{"formula": "gold tin arsenide AuSnAs", "sg": "C2", "xc": "HSE03", "remark": "doubtful: the gap is so narrow that the bands may be crossed or inverted", "computed smallest direct gap [eV]": 0.751}
{"formula": "C14H8ClNO2", "sg": "P212121", "case": "at 4.5 GPa", "xc": "HSE06+D3(BJ)", "remark": "doubtful: the cell isn't fully relaxed", "computed smallest direct gap [eV]": 2.614}
{"formula": "In4Al3P4As3", "sg": "R3m", "case": "pressure: 1 GPa", "xc": "DFT-PBEsol", "computed smallest direct gap [eV]": 0.796}
{"formula": "Mg3Hg4Se2Te5", "sg": "R3m", "case": "pressure: 2 GPa", "xc": "DFT-HSE06", "computed smallest direct gap [eV]": 0.664}
{"formula": "Pb3Cd2Se5", "sg": "R-3m", "case": "+1% uniaxial strain along [11-20]", "xc": "DFT-HSE06", "computed smallest direct gap [eV]": 0.964, "energy relative to the unstrained cell [meV/atom]": 0.435, "uniaxial stress, positive in tension [GPa]": 0.579}
{"formula": "barium palladium oxide Ba2Pd3O5", "sg": "Cmmm", "case": "pressure: 20 GPa", "xc": "DFT-HSE06", "remark": "doubtful", "computed smallest direct gap [eV]": 1.091}
{"formula": "InB5AsSb5", "sg": "P3m1", "xc": "DFT-HSE06", "remark": "doubtful", "computed smallest direct gap [eV]": 0.912}
{"formula": "Ca2BO3F", "sg": "R-3c", "xc": "DFT-r2SCAN", "computed smallest direct gap [eV]": 4.112}